Calculated properties

HSE06 predicts that N on C's site next to a vacancy of C in 4H-SiC [P63mc] (in its lowest form at each charge) (remark: not checked against measurements) has a change in defect formation energy at -1.5% volumetric strain under hydrostatic deformation, charge state +1, Fermi level at the VBM of -114 meV, a change in defect formation energy at +1.5% volumetric strain under hydrostatic deformation, charge state +1, Fermi level at the VBM of 102 meV, a change in defect formation energy at -2% biaxial strain in the (001) plane for charge state +1, with the Fermi level at the VBM of -347 meV, a change in defect formation energy at +2% biaxial strain in the (001) plane for charge state +1, with the Fermi level at the VBM of 295 meV, a strain-induced shift in formation energy for the lowest-energy defect orientation, uniaxial stress along [100], -1% strain, q = +1, E_F = E_VBM of -104 meV and a strain-induced shift in formation energy for the lowest-energy defect orientation, uniaxial stress along [100], +1% strain, q = +1, E_F = E_VBM of 28 meV. HSE06 predicts that a Tc atom occupying a Hf lattice site in m-hafnia (in its lowest form at each charge) (remark: the supercell may bias an open shell's anisotropy; not checked against measurements) has a change in defect formation energy at -1.5% volumetric strain under hydrostatic deformation, charge state -1, Fermi level at the VBM of 30 meV, a change in defect formation energy at +1.5% volumetric strain under hydrostatic deformation, charge state -1, Fermi level at the VBM of -8 meV, a change in defect formation energy at -2% biaxial strain in the (001) plane for charge state -1, with the Fermi level at the VBM of -2 meV, a change in defect formation energy at +2% biaxial strain in the (001) plane for charge state -1, with the Fermi level at the VBM of 13 meV, a change in defect formation energy at -1% strain under uniaxial stress along [100], charge state -1, Fermi level at the VBM of 53 meV and a change in defect formation energy at +1% strain under uniaxial stress along [100], charge state -1, Fermi level at the VBM of -52 meV.